{"compound": "NaLi2Se3S6", "space_group": "Imm2, orthorhombic", "method": "r²SCAN", "remark": "doubtful: the cell and its end members may not have kept one structure", "enthalpy of mixing ΔH_mix from the Imm2 end members NaLi2Se9 and NaLi2S9 [meV per atom]": 5.011}